DFT results

[DFT-r2SCAN] EuNiSi3 (I4mm): bulk modulus B_0 = 106 GPa